Hf<sub>3</sub>Rh<sub>2</sub>CuGaAl<sub>2</sub> in No. 38 by BEEF-vdW => calculated bandgap 0.00 eV
Y3PdZn3Si2 in P-62m, (10-10) surface, 17.6 Å film by r2SCAN+SOC => near-Fermi-level density of states (DOS, window half-width ≈ 0.2 eV) 0.421 states/eV per atom